Calculated properties

According to DD-r2SCAN, a substitutional Sb impurity at the Ga site in IGZO (space group P2/m, No. 10) (with its cations ordered, net spin 1 μB at charge +1 and 0 μB at charge 0) (remark: one charge is never the lowest (negative U)) has a trap level E<sub>t</sub> − E<sub>v</sub> (0/+1) of 3.15 eV and a trap depth E<sub>c</sub> − E<sub>t</sub> (0/+1) of 0.94 eV.
At the r2SCAN with HSE06 band edges level, an interstitial Al atom in FeSi-type ruthenium monosilicide (remark: an unsure finite-size correction; a lower state may be missing; spin-orbit coupling matters here, and is left out; this method missed its lab check) shows a trap level E<sub>t</sub> − E<sub>v</sub> (+2/+3) of 0.34 eV and a trap depth E<sub>c</sub> − E<sub>t</sub> (+2/+3) of 0.40 eV.
At the DD-r2SCAN level, a substitutional C impurity at the N site in w-aluminum nitride (net spin 2 μB at charge +1 and 1 μB at charge 0) shows a trap level E<sub>t</sub> − E<sub>v</sub> (0/+1) of 1.19 eV and a trap depth E<sub>c</sub> − E<sub>t</sub> (0/+1) of 5.46 eV.
At the r2SCAN meta-GGA level, one excess Zn atom in hydrogenated a-SiN at 20 at.% H (mean over cells' lowest sites) (remark: not checked against measurements; the glass is a bond-switching model; the guest binds to a flaw of the glass in some cells) shows a trap level E<sub>t</sub> − E<sub>v</sub> (0/+2) of 1.42 eV.
At the r2SCAN meta-GGA level, a vacancy on the N sublattice paired with a substitutional P impurity at the Si site in beta-silicon nitride (in its lowest form at each charge) (remark: its two charges lie on unlike sites or axes; not checked against measurements) shows a trap level E<sub>t</sub> − E<sub>v</sub> (-3/0) of 3.46 eV, a pressure coefficient of the (0/-3) transition level relative to the valence band maximum of 26 meV/GPa and a shift per unit pressure of the (0/-3) trap depth measured from the conduction band edge, E<sub>C</sub> − E<sub>T</sub> of -12 meV/GPa.
According to HSE06 hybrid DFT, the Ge-vacancy defect in suspended monolayer GeSe with the puckered, black-phosphorus-like structure (remark: one charge is never the lowest in HSE06 (negative U); such values missed their lab check) has a trap level E<sub>t</sub> − E<sub>v</sub> (-1/0) of 1.16 eV, a trap depth E<sub>c</sub> − E<sub>t</sub> (-1/0) of 0.74 eV and a charge-state transition energy E(0/-1) on the absolute vacuum scale of -3.95 eV.
According to HSE06 hybrid DFT, an interstitial C atom in zinc blende SiGe (an ordered alloy, in its lowest form at each charge) (remark: not checked against measurements) has a trap level E<sub>t</sub> − E<sub>v</sub> (0/+1) of 0.25 eV, a pressure coefficient of the (+1/0) transition level relative to the valence band maximum of -10 meV/GPa and a shift per unit pressure of the (+1/0) trap depth measured from the conduction band edge, E<sub>C</sub> − E<sub>T</sub> of -8 meV/GPa.
According to r2SCAN with HSE06 band edges + a polaron self-interaction correction, a substitutional Al impurity at the Si site in zircon-type hafnium silicate (remark: the host's gap may be too narrow; this method missed its lab check) has a trap level E<sub>t</sub> − E<sub>v</sub> (-1/0) of 1.17 eV and a trap depth E<sub>c</sub> − E<sub>t</sub> (-1/0) of 6.08 eV.
At the HSE06 + a hydrogenic model with r2SCAN's band mass level, a substitutional Ge impurity at the Zn site in zincite (zinc oxide) (remark: the host's gap may be too narrow) shows a trap level E<sub>t</sub> − E<sub>v</sub> (+1/+2) of 2.41 eV, a trap depth E<sub>c</sub> − E<sub>t</sub> (+1/+2) of 0.13 eV, a trap level E<sub>t</sub> − E<sub>v</sub> (0/+1) of 2.51 eV and a trap depth E<sub>c</sub> − E<sub>t</sub> (0/+1) of 0.03 eV.
According to DD-RSH-CAM, interstitial Ag in cubic Y2O3 (space group Ia-3) (remark: a lower state may be missing; the carriers may be the host's own; less sure for a partly filled d or f shell; a charge may not be stable; the host's gap may be too wide; this method missed its lab check) has a trap level E<sub>t</sub> − E<sub>v</sub> (+2/+3) of 1.28 eV and a trap depth E<sub>c</sub> − E<sub>t</sub> (+2/+3) of 5.81 eV.
At the r2SCAN with HSE06 band edges level, a substitutional Bi impurity at the In site in InAl<sub>7</sub>N<sub>8</sub> (space group Cm, No. 8) (an ordered alloy) (remark: spin-orbit coupling matters here, and is left out; the host's gap may be too narrow) shows a trap level E<sub>t</sub> − E<sub>v</sub> (+1/+2) of 1.89 eV, a trap depth E<sub>c</sub> − E<sub>t</sub> (+1/+2) of 2.64 eV, a trap level E<sub>t</sub> − E<sub>v</sub> (0/+1) of 2.73 eV and a trap depth E<sub>c</sub> − E<sub>t</sub> (0/+1) of 1.81 eV.
According to HSE06 hybrid DFT, Be on C's site in C (space group Fd-3m) (in its lowest form at each charge) has a trap level E<sub>t</sub> − E<sub>v</sub> (-2/-1) of 2.26 eV, a pressure coefficient of the (-1/-2) transition level relative to the valence band maximum of 0 meV/GPa and a shift per unit pressure of the (-1/-2) trap depth measured from the conduction band edge, E<sub>C</sub> − E<sub>T</sub> of 6 meV/GPa.
At the HSE06 hybrid DFT level, Re on Mo's site beside O on S's site in free-standing monolayer 2H-MoS2 (remark: such values missed their lab check) shows a trap level E<sub>t</sub> − E<sub>v</sub> (0/+1) of 1.49 eV, a trap depth E<sub>c</sub> − E<sub>t</sub> (0/+1) of 0.73 eV and a charge-state transition energy E(+1/0) on the absolute vacuum scale of -4.89 eV.
At the HSE06 hybrid DFT level, F on O's site in α-TeO2 (space group P41212) (remark: the host's gap may be too narrow; this method missed its lab check) shows a trap level E<sub>t</sub> − E<sub>v</sub> (-1/+1) of 2.82 eV and a trap depth E<sub>c</sub> − E<sub>t</sub> (-1/+1) of 1.39 eV.
At the r2SCAN+rVV10 + SOC level, a vacancy of W beside O on Se's site in free-standing monolayer 2H-WSe2 (remark: such values missed their lab check) shows a trap level E<sub>t</sub> − E<sub>v</sub> (0/+1) of -0.26 eV, a trap depth E<sub>c</sub> − E<sub>t</sub> (0/+1) of 1.67 eV, a charge-state transition energy E(+1/0) on the absolute vacuum scale of -5.35 eV, a trap level E<sub>t</sub> − E<sub>v</sub> (-1/0) of 0.64 eV, a trap depth E<sub>c</sub> − E<sub>t</sub> (-1/0) of 0.77 eV and a charge-state transition energy E(0/-1) on the absolute vacuum scale of -4.44 eV.
At the r2SCAN with HSE06 band edges level, an interstitial Cl atom in bixbyite indium oxide (remark: a lower state may be missing; a charge may not be stable; the host's gap may be too narrow) shows a trap level E<sub>t</sub> − E<sub>v</sub> (0/+1) of 1.74 eV, a trap depth E<sub>c</sub> − E<sub>t</sub> (0/+1) of 0.87 eV, a trap level E<sub>t</sub> − E<sub>v</sub> (-1/0) of 1.84 eV and a trap depth E<sub>c</sub> − E<sub>t</sub> (-1/0) of 0.77 eV.
At the r2SCAN with HSE06 band edges level, a substitutional Si impurity at the Hf site in HZO (space group P-1, No. 2) (an ordered alloy) (remark: the host's gap may be too narrow; the carriers probably lie mostly on the host's atoms) shows a trap level E<sub>t</sub> − E<sub>v</sub> (-1/0) of 4.59 eV and a trap depth E<sub>c</sub> − E<sub>t</sub> (-1/0) of 0.79 eV.
According to DD-RSH-CAM + a hydrogenic model with r2SCAN's band mass, a substitutional Be dopant in α-germanium (remark: an unsure finite-size correction; spin-orbit coupling matters here, and is left out; this method missed its lab check) has a trap level E<sub>t</sub> − E<sub>v</sub> (-1/0) of 0.01 eV, a trap depth E<sub>c</sub> − E<sub>t</sub> (-1/0) of 0.70 eV, a trap level E<sub>t</sub> − E<sub>v</sub> (-2/-1) of 0.05 eV and a trap depth E<sub>c</sub> − E<sub>t</sub> (-2/-1) of 0.67 eV. When Ge (Fd-3m) is measured, the defect level above the valence band is 0.06 eV (for Be, acceptor), the defect level above the valence band is 24.81 meV, or 0.02481 eV (for Be, acceptor), the defect level above the valence band is 0.06 eV (for Be, substitutional, double acceptor (2-/-)) and the defect level above the valence band is 0.06 eV (for Be, double acceptor, (2-/-), substitutional).
At the r2SCAN+rVV10 + SOC level, Au on Pt's site beside a vacancy of Se in free-standing monolayer 1T-PtSe2 (remark: an unsure charge correction; such values missed their lab check) shows a trap level E<sub>t</sub> − E<sub>v</sub> (+1/+2) of -0.94 eV, a trap depth E<sub>c</sub> − E<sub>t</sub> (+1/+2) of 2.34 eV and a charge-state transition energy E(+2/+1) on the absolute vacuum scale of -6.70 eV.
At the r2SCAN+rVV10 on r2SCAN geometries level, a single interstitial Ru atom in a-Ga<sub>2</sub>O<sub>3</sub> (mean over cells' lowest sites) (remark: not checked against measurements; a learned potential made the glass; charge or spin leaves the guest in some cells; an electronic state is unsure; a charge between them is left out, as it didn't stay on the guest; inside a band) shows a trap level E<sub>t</sub> − E<sub>v</sub> (-1/+1) of 2.65 eV.
At the G0W0 from r2SCAN + r2SCAN relaxation energies level, a substitutional Pt impurity at the C site in 4H-silicon carbide (on the 2a site with 4 Si neighbours at a mean 1.89 Å) (remark: spin-orbit coupling matters here, and is left out; less sure for a partly filled d or f shell; the host's gap may be too narrow; not converged with the cell's size; not checked against measurements) shows a trap level E<sub>t</sub> − E<sub>v</sub> (+1/+2) of 2.11 eV and a trap level E<sub>t</sub> − E<sub>v</sub> (0/+1) of 2.36 eV.
At the r2SCAN meta-GGA level, an extra Cu atom in organosilicate glass (SiCOH) with two methyl groups to three Si (mean over cells' lowest sites) (remark: not checked against measurements; the glass is a bond-switching model; inside a band) shows a trap level E<sub>t</sub> − E<sub>v</sub> (+1/+2) of -0.07 eV.
According to r2SCAN+rVV10 with HSE06 band edges + a polaron self-interaction correction, a substitutional K impurity at the In site in zinc blende indium phosphide (space group F-43m, No. 216) (remark: may be too deep; a charge may not be stable) has a trap level E<sub>t</sub> − E<sub>v</sub> (-2/-1) of 1.05 eV and a trap depth E<sub>c</sub> − E<sub>t</sub> (-2/-1) of 0.36 eV.
According to r2SCAN+rVV10, OH-substituted 1T-SnSe<sub>2</sub> single layer, OH on the Se sublattice, free-standing (remark: a shallow level, mostly set by the cell's size; depends on the cell's size; such values missed their lab check) has a trap level E<sub>t</sub> − E<sub>v</sub> (0/+1) of 0.77 eV, a trap depth E<sub>c</sub> − E<sub>t</sub> (0/+1) of 0.34 eV and a charge-state transition energy E(+1/0) on the absolute vacuum scale of -5.57 eV.
According to r2SCAN+rVV10 on r2SCAN geometries, an extra Cu atom in organosilicate low-k glass (SiCOH) with one methyl group bonded to each Si (mean over cells' lowest sites) (remark: not checked against measurements; the glass is a bond-switching model; inside a band) has a trap level E<sub>t</sub> − E<sub>v</sub> (+1/+2) of -0.32 eV.
At the r2SCAN with HSE06 band edges + a polaron self-interaction correction level, a substitutional In impurity at the Nb site in rhombohedral lithium niobate (space group R3c, No. 161) (remark: the host's gap is unsure; the carriers probably lie mostly on the host's atoms) shows a trap level E<sub>t</sub> − E<sub>v</sub> (-1/+2) of 1.17 eV, a trap depth E<sub>c</sub> − E<sub>t</sub> (-1/+2) of 3.86 eV, a trap level E<sub>t</sub> − E<sub>v</sub> (-2/-1) of 1.38 eV and a trap depth E<sub>c</sub> − E<sub>t</sub> (-2/-1) of 3.65 eV.
At the r2SCAN meta-GGA level, a substitutional Mn impurity at the La site in hexagonal lanthanum oxide (net spin 1 μB at charge +3 and 2 μB at charge +2) (remark: the spin is unsure; may be a broken-symmetry spin state; one charge would lose its carrier to a band; the host itself traps this carrier about as well; this method missed its lab check) shows a trap level E<sub>t</sub> − E<sub>v</sub> (+2/+3) of -0.09 eV and a trap depth E<sub>c</sub> − E<sub>t</sub> (+2/+3) of 4.32 eV.
According to DD-r2SCAN, an interstitial H atom paired with a substitutional As impurity at the Si site in alpha-quartz silica (space group P3<sub>2</sub>21, No. 154) (net spin 0 μB at charge 0 and 1 μB at charge -1) (remark: it has rearranged away from the named sites; one charge is never the lowest (negative U)) has a trap level E<sub>t</sub> − E<sub>v</sub> (-1/0) of 8.96 eV and a trap depth E<sub>c</sub> − E<sub>t</sub> (-1/0) of 1.62 eV.
At the DD-RSH-CAM level, a substitutional W impurity at the Ta site in B-tantalum pentoxide (remark: spin-orbit coupling matters here, and is left out; less sure for a partly filled d or f shell) shows a trap level E<sub>t</sub> − E<sub>v</sub> (0/+1) of 4.16 eV, a trap depth E<sub>c</sub> − E<sub>t</sub> (0/+1) of 1.49 eV, a trap level E<sub>t</sub> − E<sub>v</sub> (-1/0) of 4.67 eV, a trap depth E<sub>c</sub> − E<sub>t</sub> (-1/0) of 0.98 eV, a trap level E<sub>t</sub> − E<sub>v</sub> (-2/-1) of 4.92 eV and a trap depth E<sub>c</sub> − E<sub>t</sub> (-2/-1) of 0.73 eV.
According to r2SCAN with HSE06 band edges, an interstitial Fe atom in boron carbide (space group Cm, No. 8) (remark: a lower state may be missing; less sure for a partly filled d or f shell; the host's gap may be too narrow) has a trap level E<sub>t</sub> − E<sub>v</sub> (+1/+2) of 0.42 eV, a trap depth E<sub>c</sub> − E<sub>t</sub> (+1/+2) of 3.38 eV, a trap level E<sub>t</sub> − E<sub>v</sub> (0/+1) of 1.83 eV, a trap depth E<sub>c</sub> − E<sub>t</sub> (0/+1) of 1.97 eV, a trap level E<sub>t</sub> − E<sub>v</sub> (-1/0) of 2.82 eV and a trap depth E<sub>c</sub> − E<sub>t</sub> (-1/0) of 0.98 eV.
According to DD-RSH-CAM, Mo on Ti's site in rutile TiO2 (space group P42/mnm) (remark: less sure for a partly filled d or f shell) has a trap level E<sub>t</sub> − E<sub>v</sub> (+1/+2) of 2.32 eV, a trap depth E<sub>c</sub> − E<sub>t</sub> (+1/+2) of 1.76 eV, a trap level E<sub>t</sub> − E<sub>v</sub> (0/+1) of 2.69 eV, a trap depth E<sub>c</sub> − E<sub>t</sub> (0/+1) of 1.38 eV, a trap level E<sub>t</sub> − E<sub>v</sub> (-1/0) of 3.00 eV and a trap depth E<sub>c</sub> − E<sub>t</sub> (-1/0) of 1.08 eV.
According to HISS, a lattice vacancy paired with a substitutional S dopant in diamond cubic silicon (net spin 0 μB at charge 0 and 1 μB at charge -1) (remark: the spin is unsure; this method missed its lab check) has a trap level E<sub>t</sub> − E<sub>v</sub> (-1/0) of 1.21 eV and a trap depth E<sub>c</sub> − E<sub>t</sub> (-1/0) of 0.20 eV.